| formula | symmetry | system | method | remark | result |
|---|---|---|---|---|---|
| tetragonal MnCoCaGe2 | I-4m2 | neutral Co vacancy, 25-atom cell, from the pure elements | optPBE-vdW | doubtful: it includes the strain energy of another functional's geometry | formation energy 1.3 eV |
| In2BiO2 | Fmmm | - | HSE06 | - | mean atomic volume 19 Å³ per atom |
| monoclinic MnTiO4 | P2/c | - | SevenNet-0 (machine-learned potential) | not the ground state | lowest zone-center optical phonon frequency (negative if imaginary) 109.3 1/cm |
| rhombohedral ordered GaP0.5As0.5(11-20) | R-3m | 9.8 Å film | PET-OMAD-S (machine-learned potential) | - | surface energy σ 0.7 J m-2 |
| rhombohedral NiCo2FeSe6 | R3 | Mg substituting for Co (site 2 of 2), 1 in 6 | r²SCAN | doubtful | a-axis length 6.202 Å; lattice parameter c 16.08 Å; average distance from the impurity site to the 6 nearest atoms 2.643 Å; relative change in volume per atom 7.153 % |
| trigonal GeSiC | P-3m1 | - | PBEsol | - | density of electronic states g(E) within roughly 0.4 eV on either side of the Fermi level 0.135 states/eV per atom |
| tetragonal Ru2Ca2O7 | I4_1/amd | F substituting for O (next to 2 Ru), 1 in 28 | PBEsol | - | density of electronic states g(E) within roughly 0.4 eV on either side of the Fermi level 0.592 states/eV per atom |
| FePtNi2 | P4/mmm | neutral Fe-on-Ni antisite, 32-atom cell | r²SCAN | - | density of electronic states g(E) within roughly 0.4 eV on either side of the Fermi level 0.604 states/eV per atom; spin polarization near the Fermi level -60.05 %; total magnetization of the cell 44.37 μ_B; max. atomic spin moment m_s 3.364 μ_B |
| monoclinic Pt4Ti3Si4 | C2/m | neutral interstitial Pt, 33-atom cell | SCAN | - | density of electronic states g(E) within roughly 0.4 eV on either side of the Fermi level 0.539 states/eV per atom |
| beta-GaS | P63/mmc | Re substituting for S, 1 in 16 | r²SCAN+rVV10 | - | a-axis length 3.586 Å; lattice parameter c 14.97 Å; average distance from the impurity site to the 3 nearest atoms 2.550 Å; relative change in volume per atom -3.175 % |
| Sn2Si3GeSe12 | P1 | - | HSE06 | - | computed bandgap energy 2.2 eV |
| Fe5Pt3Pd2 | P4/mmm | (110) surface, 7.6 Å film | EAM (force field) | - | surface energy σ 2.3 J m-2 |